LDA predicts that a 2D slab of Bi2SnTe4 (remark: doubtful: it includes the strain energy of another functional's geometry) has a formation enthalpy of -0.16 eV per atom.

MACE-MPA-0 (machine-learned potential) predicts that Cd2Zn6S5Se3 (P3m1) has a formation enthalpy of -0.72 eV per atom.

r²SCAN gives GaB2As3 (P3m1) a formation enthalpy of -0.02 eV per atom.

LDA gives Pb3Si3Sn2 (P3m1) a formation enthalpy of 0.32 eV per atom.

r²SCAN predicts that GeMg2O6Sn (Cc) has a formation enthalpy of -2.22 eV per atom.

PET-OMAD-S (machine-learned potential) gives As2GaIn2Sb (P3m1) a formation enthalpy of -0.18 eV per atom.

SevenNet-0 (machine-learned potential) predicts that C2NbSi (P3m1) has a formation enthalpy of -0.11 eV per atom.

GGA-PBEsol predicts that In3N2Sb (I-4m2) has a formation enthalpy of 0.19 eV per atom.